{"compound": "tetragonal Co2B (cobalt boride)", "space_group": "I4/mcm, #140", "method": "r2SCAN", "spin polarization at the Fermi level [%]": -46}